Simulation summary

Within transition-state theory on HSE06-D3(BJ)//r²SCAN+rVV10, the reaction Si2H6(g) + Cl* → SiH3* + SiH3Cl(g) (exchange with a surface group; the two bonds swap partners) at a surface Si atom that is rebonded to a step on Cl-covered Si(001)-2×1 with rebonded SB steps (4.73 nm² cell) (remark: not checked against measurements) is found to have a log10 k (s⁻¹) for barrier crossing from the adsorbed state, 800 °C of 1.3 and a log10 k (s⁻¹) for barrier crossing from the adsorbed state, 1000 °C of 2.9.
The reaction N-TaCl4* + NH3 → N-TaCl3(NH2)* + HCl (co-reactant's ligand exchange; following N-H* + TaCl5 → N-TaCl4* + HCl; the grafted Ta is bonded to one N of the surface; one surface proton has also moved) on β-Si$_{3}$N$_{4}$ (0001) surface with NH$_{2}$ and NH densities of 6.0 and 6.0 nm⁻², respectively (lateral cell area of 1.50 nm²) was studied in transition-state theory on r²SCAN+rVV10 (remark: this method missed its lab check on barriers; the products lie above the transition state; the saddle may be that of another motion), where its log10 k (s⁻¹) for barrier crossing from the adsorbed state, 400 °C equals 3.2.
The reaction OH* + EtSH → SEt* + H2O (surface group's replacement) on amorphous SiO$_{2}$ surface bearing 4.1 OH groups per nm² (lateral cell area of 1.45 nm²) was studied in transition-state theory on HSE06-D3(BJ)//r²SCAN+rVV10 (remark: not checked against measurements; one patch of a glass that a learned potential made), where its log10 k (s⁻¹) for barrier crossing from the adsorbed state, 300 °C equals -4.7 and its log10 k (s⁻¹) for barrier crossing from the adsorbed state, 400 °C equals -2.3.
Within transition-state theory on rev-vdW-DF2//r²SCAN+rVV10, the etch step (*Si)SiCl3 + *Ge-Cl → *Si-*Ge + SiCl4(g), where the two that stay were already bonded before the step (SiCl4 leaving, with a neighbour's Cl; once the site has reacted with 2 HCl) on Si0.5Ge0.5(100)-(2×1), with one Cl on each dimer atom (1.22 nm² cell) (remark: r2SCAN+rVV10 missed its lab check on barriers; includes the strain of a crowded layer; one random arrangement of the alloy) is found to have a log10 of the barrier-crossing rate constant in s⁻¹ at 25 °C of -4.6, a log10 of the barrier-crossing rate constant in s⁻¹ at 250 °C of 3.1 and a log10 of the barrier-crossing rate constant in s⁻¹ at 600 °C of 7.2.
Within transition-state theory on r²SCAN+rVV10, the reaction CH3* + H* → CH4(g) (recombinative desorption) at the two atoms of one dimer (Ge-CH3 and Ge-H) on otherwise bare Ge(001)-(2×1) (lateral cell area of 2.56 nm²) (remark: this method missed its lab check on barriers) is found to have a log₁₀ of the first-order rate constant for barrier crossing at 300 °C, in s⁻¹ of -7.7, a log₁₀ of the first-order rate constant for barrier crossing at 400 °C, in s⁻¹ of -4.5 and a log₁₀ of the first-order rate constant for barrier crossing at 500 °C, in s⁻¹ of -2.2.
Within transition-state theory on RPBE//r²SCAN+rVV10, the reaction O-H* + O-AlMe2* → (O)2AlMe* + CH4 (later ligand exchange; following O-H* + AlMe3 → O-AlMe2* + CH4; the grafted Al is bonded to one O and one OH of the surface) on hydroxylated alpha-Al$_{2}$O$_{3}$ (0001) surface with 15.3 bridging OH groups per square nanometre (lateral cell area of 1.37 nm²) (remark: r2SCAN+rVV10 missed its lab check on barriers) is found to have a log₁₀ of the first-order rate constant for barrier crossing at 100 °C, in s⁻¹ of 4.2, a log₁₀ of the first-order rate constant for barrier crossing at 200 °C, in s⁻¹ of 6.1, a log₁₀ of the first-order rate constant for barrier crossing at 300 °C, in s⁻¹ of 7.3 and a log₁₀ of the first-order rate constant for barrier crossing at 400 °C, in s⁻¹ of 8.2.
The reaction PH3(g) → PH2* + H* (dissociative adsorption; PH2 goes to the Si atom and H to the Sb atom) at the two atoms of one dimer (bare Si and bare Sb) on clean Si(001)-2×1 (2.36 nm² cell) was studied in transition-state theory on rev-vdW-DF2//r²SCAN+rVV10 (remark: r2SCAN+rVV10 missed its lab check on barriers; the adsorbed state is at another site), where its log10 k (s⁻¹) for barrier crossing from the adsorbed state, 400 °C equals 3.7, its log10 k (s⁻¹) for barrier crossing from the adsorbed state, 600 °C equals 5.8, its log10 k (s⁻¹) for barrier crossing from the adsorbed state, 800 °C equals 7.1 and its log10 k (s⁻¹) for barrier crossing from the adsorbed state, 1000 °C equals 8.0.
The reaction O-H* + AlMe2Cl → O-AlMeCl* + CH4 (first ligand exchange) on hydroxylated monoclinic HfO2(-111), with 2.3 terminal OH and 2.3 bridging OH per nm² (lateral cell size 1.31 nm²) was studied in transition-state theory on r²SCAN+rVV10 (remark: this method missed its lab check on barriers), where its log10 k for the surface reaction of the adsorbed reactant (k in s⁻¹, 100 °C) equals 5.8, its log10 k for the surface reaction of the adsorbed reactant (k in s⁻¹, 200 °C) equals 7.4, its log10 k for the surface reaction of the adsorbed reactant (k in s⁻¹, 300 °C) equals 8.4 and its log10 k for the surface reaction of the adsorbed reactant (k in s⁻¹, 400 °C) equals 9.1.
Within transition-state theory on r²SCAN+rVV10, the reaction NH2* + H* → NH3(g) (recombinative desorption) at two neighbouring top atoms (Ga-NH2 and Ga-H) on otherwise H-terminated GaN(0001) with one In atom substituted at the nearest equivalent top-layer site not bonded to the reaction site (H on 3 of every 4 surface atoms, 1.05 nm² slab cell) (remark: this method missed its lab check on barriers; the products lie above the transition state) is found to have a log₁₀ of the first-order rate constant for barrier crossing at 700 °C, in s⁻¹ of 5.7, a log₁₀ of the first-order rate constant for barrier crossing at 900 °C, in s⁻¹ of 6.9 and a log₁₀ of the first-order rate constant for barrier crossing at 1100 °C, in s⁻¹ of 7.7.
Within transition-state theory on HSE06-D3(BJ)//r²SCAN+rVV10, the reaction Ge2H6(g) → GeH3* + GeH3* (dissociative adsorption) at the two atoms of one dimer (bare Si and bare Si) on otherwise hydrogen-terminated silicon (001)-(2×1) with one arsenic atom just below the adsorption site (lateral cell area of 2.36 nm²) (remark: r2SCAN+rVV10 missed its lab check on barriers) is found to have a log10 k (s⁻¹) for barrier crossing from the adsorbed state, 800 °C of 8.9 and a log10 k (s⁻¹) for barrier crossing from the adsorbed state, 1000 °C of 9.5.